hydroxylated HfO2 (monoclinic) (-111), 2.3 terminal + 2.3 bridging OH/nm^2, reaction O-HfI3* + H2O → O-HfI2(OH)* + HI (co-reactant's ligand exchange; following O-H* + HfI4 → O-HfI3* + HI; the grafted Hf is bonded to two O and one OH of the surface), cell cross-section 1.31 nm² parallel to the surface
functional: RPBE//r²SCAN+rVV10
remark: r2SCAN+rVV10 missed its lab check on barriers; the barrier may be largely the molecule's release from another site
barrier height referenced to the adsorbed state: 1.34 eV
apparent activation energy (TS relative to the separated reactants): 0.35 eV
reverse barrier from an intermediate: 0.21 eV
overall reaction barrier, maximum energy rise from any state to a subsequent state, including product desorption: 1.34 eV

H-transfer step from adsorbed CH3CH2OH to the Co(0001) surface, CH3CH2OH* → CH2CH2OH* + H*
functional: harmonic transition-state theory on RPBE//rev-vdW-DF2
decadic logarithm of the forward rate coefficient in s⁻¹ at 200 °C: 0.8
decadic logarithm of the forward rate coefficient in s⁻¹ at 300 °C: 2.7
decadic logarithm of the forward rate coefficient in s⁻¹ at 400 °C: 4.1
log10 of the reverse rate constant in s⁻¹ at 300 °C, per site at unit coverages: 7.7
log10 of the reactive sticking coefficient at 300 °C: -14.5

dried amorphous SiO2 substrate with exposed, strained silicon sites and 1.4 × 10¹⁴ free OH groups per cm², reacted BF3 (split into BF2 (on O) and F (on Si)), θ = 0.69 nm⁻²
functional: r²SCAN on r²SCAN+rVV10 geometries
remark: one small patch, and a learned potential made the glass; the surface is metastable, as it has a lower form; other products may be lower
vacuum level with the adsorbate relative to that of the adsorbate-free surface: 0.16 eV

yttrium-doped tetragonal Hf0.5Zr0.5O2 (space group P42/nmc) with Y on 6.25% of its cation sites and compensating vacancies on 1.56% of its O sites, lattice-matched to the polar phase's (111) plane under -3% biaxial strain, own minimum-energy orientation, cation disorder from a single Hf15Zr15Y2O63 SQS
functional: r²SCAN+rVV10
remark: the tetragonal cell is distorted, and is tetragonal only on average
average dynamical charge of Y, Born (transverse): 3.93 e
average dynamical charge of Hf, Born (transverse): 5.09 e
average dynamical charge of Zr, Born (transverse): 5.22 e
average dynamical charge of O, Born (transverse): -2.58 e

Sc-substituted m-phase ZrO2 (P21/c) with a Sc cation fraction of 12.5% and a compensating O-vacancy fraction of 3.12%, zero stress, one Zr28Sc4O62 special quasirandom structure (SQS)
functional: r²SCAN+rVV10
lattice parameter β of the monoclinic cell: 99.3 degrees
average volume per cation: 35.01 Å3

the reaction Ni(CH2CHCH2)(Cp)* + O* → Ni(cyclo[CCHCHCHCH])(CH2CHCH2)* + OH* on Ni(111)
functional: rev-vdW-DF2
remark: this method puts whole depositions too far uphill
ΔE of reaction with adsorbates at infinite separation: -1.51 eV

hafnium-doped wurtzite AlN (18.8% of the cation sites) with 6.25% compensating cation vacancies, single-domain, fully relaxed Al36Hf9N48 supercell, one special quasi-random structure
functional: PBEsol
remark: not checked against measurements
piezoelectric stress coefficient e33: 2.98 C/m2
piezoelectric stress coefficient e31: -0.46 C/m2
piezoelectric stress coefficient e15: -0.31 C/m2
clamped-film piezoelectric coefficient e31,f: -2.04 C/m2

(2×1)-reconstructed Si0.5Ge0.5(100) surface with each dimer atom capped by a single H, band of the bend of SiH bonded to three Ge (one mode per cell), cell covering 1.2 square nanometres
functional: r²SCAN+rVV10
remark: not checked against measurements; this method's intensities are noisy on Si and Ge, and weak ones by twofold or more; one random arrangement of the alloy
IR band intensity per simulation cell (electric field along the surface normal): 0.0 km/mol

the reaction MoO(NH)Cl3* → MoOCl3* + NH* on Mo/N-terminated β-Mo2N(001)
functional: optB88-vdW//rev-vdW-DF2
remark: the same calculation in rev-vdW-DF2 missed its lab check
intrinsic activation energy of the surface step, from the adsorbed reactant: 1.04 eV

CuAl (space group C2/m), Al on Cu's site, site of multiplicity 4 and symmetry m, lowest such form found, cell with β = 125°
functional: r²SCAN
relaxation volume in a 100-site supercell: 5.6 Å3
Q_Bader(Al), antisite: 0.82 e

gaseous IrO(OH)2⁻, singlet, anion of: dihydroxooxoiridium
functional: B2GP-PLYP-D3(BJ)//ωB97X-D3(BJ)
remark: a ground state's spin is unsure
E(triplet) − E(singlet): 0.16 eV

the gas-phase dissociative electron attachment e⁻ + CH2FCHF2 → CH2FCHF + F⁻, parent molecule: 1,1,2-trifluoroethane
functional: CCSD(T)//ωB97X-D3(BJ)
remark: not checked against measurements
Eth (thermochemical, 0 K): 1.73 eV

gas-phase reaction Ta(NtBu)H(NEt2)2 → Ta(NtBu)(NEt2) + HNEt2
functional: ωB97M-V//PBE0-D3(BJ)
remark: not checked against measurements; the saddle lies below the separated products
ΔH‡_298K for a single step: 247.8 kJ mol⁻¹
Gibbs free energy of activation at 298 K and 1 bar (one step): 248 kJ mol⁻¹
Gibbs free energy of activation at 500 K and 1 bar (one step): 249 kJ mol⁻¹
Gibbs free energy of activation at 700 K and 1 bar (one step): 251 kJ mol⁻¹

gas-phase DEA channel GaH(OH) + e⁻ → GaH + OH⁻
functional: B2GP-PLYP-D3(BJ)//ωB97X-D3(BJ)
remark: not checked against measurements
Eth (thermochemical, 0 K): 1.23 eV

loss of one H atom from adsorbed CH3NH2 to the surface, forming CH2NH2* and H*, on Si-terminated TaSi2(10-12)
functional: RPBE//rev-vdW-DF2
intrinsic activation energy of the surface step, from the adsorbed reactant: 1.65 eV
transition-state energy relative to the gas-phase reactant: 1.23 eV

hydroxylated monoclinic ZrO2(-111), with 4.5 bridging OH per nm², carrying the product of O-H* + Ru(EtCp)2 → O-Ru(EtCp)* + EtCpH, reaction Ru(EtCp)* + H2 → RuH* + EtCpH, cell footprint 1.33 nm²
functional: r²SCAN+rVV10
remark: the precursor's own reaction is doubtful
QTAIM charge of the reacting Ru atom at the transition state: 0.90 e

Rh(acac)(cod) adsorbed on Rh(111) precovered with 1.3 acac per nm², 1.57 nm² cell, acac: acetylacetonate, cod: 1,5-cyclooctadiene
functional: rev-vdW-DF2
remark: this method missed its lab check on clean surfaces
adsorbate binding energy (negative = attractive): -2.37 eV
adsorption energy penalty vs. the clean surface (positive = weaker binding): 0.32 eV

Ru(0001) with an adatom, reaction RuCl2* + CO(g) → RuCl2(CO)* at the added Ru atom (originally bonded to 3 Ru), 1.57 nm² cell
functional: r²SCAN+rVV10
remark: not checked against measurements; a state may be metastable; its electronic state is in doubt
reaction energy of ligand uptake: -1.89 eV

IGZO (space group P2/m, #10), v_In center, Ga and Zn ordered in rows, charge 0, spin 1/2, on the In site with 6 O at a mean 2.19 Å, about C1 symmetry, nucleus: O with 1 O at 1.31 Å and 1 In at 2.41 Å, part of the defect and with the most spin
functional: HSE06
remark: the state is in doubt; the sign means little, as η is near 1
nuclear quadrupole coupling constant of ¹⁷O: -14.0 MHz
EFG asymmetry parameter η: 0.97

reactant-side complex (gas-phase protolysis, TaF5 + H2O2 → Ta(OOH)F4 + HF), singlet state
functional: ωB97M-V//ωB97X-D3(BJ)
remark: not checked against measurements
enthalpy relative to the separated reactants at 298 K: -82.4 kJ mol⁻¹

α-ThSi2-type lanthanum digermanide, at the r2SCAN equilibrium geometry
functional: PBEsol + Boltzmann transport with a constant relaxation time
remark: the same calculation in r2SCAN missed its lab check on Hall coefficients for a constant mean free path
ordinary Hall coefficient R0 at 295 K in a weak field parallel to a (negative for electron-like carriers): -2.57 ×10⁻¹⁰ m³/C
weak-field ordinary Hall constant at 295 K for a c-axis field (positive if hole-like): -9.64 ×10⁻¹⁰ m³/C
direction-averaged initial slope dρ_H/dB of the ordinary Hall resistivity at 295 K (negative if electron-like): -4.93 ×10⁻¹⁰ m³/C

clean (110) surface of molybdenum, O atom (in C4H10AlO; bonded to C and Al, and to 2 Mo of the surface) of reacted AlMe2(OiPr) (split into C4H10AlO (on Mo) and CH3 (on Mo)), θ = 0.89 nm⁻²
functional: PBEsol ΔSCF on r²SCAN+rVV10 geometries
remark: its lab check passed, but had no case like this; other products may be lower
binding energy Eb of the oxygen 1s level with respect to the Fermi energy after calibration to one experimental line: 532.25 eV

amorphous gallium-zinc oxide (1:2 Ga:Zn), Ga atom (bonded to 4 O; 3.00 Å from the defect) at interstitial H (charge -1; as a hydroxyl; nearest metals Zn at 2.4 Å, Ga at 2.5 Å, Zn at 2.5 Å, Zn at 2.5 Å and Ga at 3.0 Å)
functional: HSE06 on r²SCAN geometries
remark: such values missed their lab check; a learned potential made the glass; metals trap two of the electrons, and in HSE06 such forms are almost never as stable as charge +1; the sign means little, as η is near 1
C_Q (e²qQ/h) of ⁷¹Ga: 10.6 MHz

a single Cu adatom on bare α-MoO3(010), unreacted with the surface
functional: r²SCAN+rVV10
remark: this method missed its lab check; the program warned about an electronic state
−E_ads, relative to the free atom (positive for stable adsorption): 3.03 eV

aluminum antimonide (space group F-43m, #216), As_Al at the ISF on the (111) plane, charge state 0, relative to its bulk site
functional: r²SCAN (VASP)
remark: not checked against measurements
site energy at 0.5 Å from the fault center toward the cation face (hexagonal stacking): -0.127 eV
relative energy of the site in a hexagonally stacked layer 3.1 Å from the fault centre towards the anion-terminated face: -0.029 eV
E_site at d = 4.0 Å from the fault center (cation-face side, cubic layer): -0.067 eV
E_site at d = 11.2 Å from the fault center (cation-face side, cubic layer): -0.003 eV

vacancy-compensated Al-doped Pca2₁ ZrO2, Al on 6.25% of cation sites and vacancies on 1.56% of O sites, uniform cation-plane-crossing switching path through Pbcm (oxygen crosses), (111) film, ε_biax = -1%, one quasirandom Zr30Al2O63 cell
functional: PBEsol
remark: the same calculation in r2SCAN+rVV10 missed its lab check; the polar phase is strongly distorted; real films switch at far lower fields
forward intrinsic coercive field (maximum-slope estimate from the switching path): 15.9 MV/cm
intrinsic Ec from the steepest slope of the path (backward): 13.2 MV/cm

gaseous ReO2F3, name: trifluorodioxorhenium
functional: binary-encounter-Bethe (BEB) theory on Hartree-Fock orbitals with an ωB97M-V threshold
remark: not checked against measurements; Hartree-Fock's electronic state may differ from DFT's
Maxwellian-averaged ionization rate coefficient at an electron temperature of 2 eV: 1.5e-17 m³/s
Maxwellian-averaged ionization rate coefficient at an electron temperature of 3 eV: 2.6e-16 m³/s
Maxwellian-averaged ionization rate coefficient at an electron temperature of 5 eV: 3.4e-15 m³/s
Maxwellian-averaged ionization rate coefficient at an electron temperature of 10 eV: 3e-14 m³/s

gas-phase reaction [Al(OH)3]2 → 2 Al(OH)3
functional: a collision-limit estimate on PBE0-D3(BJ)
remark: not checked against measurements
log10 of the upper limit to the high-pressure-limit rate constant (s⁻¹) at 200 °C: -8.4
log10 of the upper limit to the high-pressure-limit rate constant (s⁻¹) at 300 °C: -3.8
log10 of the upper limit to the high-pressure-limit rate constant (s⁻¹) at 400 °C: -0.6

MoSi2, (2 1 -3) surface, C11b structure, unreconstructed, vicinal to (110)
functional: RPBE on rescaled PBEsol geometries
remark: not checked against measurements
E_surf: 2.21 J m⁻²

the gas-phase dissociative electron attachment e⁻ + MoCl3(OtBu) → MoCl3⁻ + OtBu
functional: ωB97M-V//ωB97X-D3(BJ)
remark: not checked against measurements
Eth (thermochemical, 0 K): 0.90 eV

gaseous V(OMe)3, name: trimethoxovanadium
functional: PBE0-D3(BJ)//ωB97X-D3(BJ)
remark: not checked against measurements
VIE: 7.39 eV
IP_ad: 6.58 eV
electron affinity (adiabatic): 0.76 eV
vertical detachment energy (VDE) of the anion: 1.57 eV

the gas-phase ion-pair formation e⁻ + Zr(NH2)4 → Zr(NH2)3⁺ + NH2⁻ + e⁻
functional: r²SCAN-D4//ωB97X-D3(BJ)
remark: not checked against measurements
Eth (thermochemical, 0 K): 9.23 eV